First-principles data

[r²SCAN] Ce2NOSb (I-4m2): computed lowest direct energy gap with spin–orbit effects = 0.06 eV
[r²SCAN] Ni4P16W (C2/c): Fermi-level density of states g(EF) in the presence of SOC = 0.39 per eV per atom, cohesive energy including spin-orbit coupling = 4.12 eV per atom
[r²SCAN+rVV10] HfCl3 (P63/mcm): Drude plasma frequency = 3.16 eV, √⟨v_F²⟩ = 7.16 ×10⁵ m/s, figure of merit ρ0λ = 58.6 ×10⁻¹⁶ Ω m², min. plasma freq. = 0.36 eV, largest intraband plasma frequency = 5.44 eV, ρλ product along the best axis = 21.7 ×10⁻¹⁶ Ω m²
[r²SCAN] BCMo2 (Cmcm): orbital-resolved DOS at EF for Mo 4d (eV⁻¹ per Mo atom) = 0.63, orbital-resolved DOS at EF for B 2p (eV⁻¹ per B atom) = 0.075, orbital-resolved DOS at EF for C 2p (eV⁻¹ per C atom) = 0.077
[r²SCAN+U] MnZrSnO6 (P42nm): average volume per atom = 11.4 Å3/atom
[r²SCAN] CsO6TaTe (P312): electron density-of-states effective mass = 1.0 m_0, electron effective density of states (Nc) at 300 K = 2.6e+19 per cm³, CB1–CB2 separation = 2.49 eV, effective hole mass = 4.0 m_0, mdh* = 3.7 m_0, Nv at 300 K = 1.8e+20 per cm³
[r²SCAN+rVV10] SnTeY (P4/nmm): K0 = 62 GPa
[r²SCAN] As3LaNi4 (P4/mmm): computed bandgap energy = 0.00 eV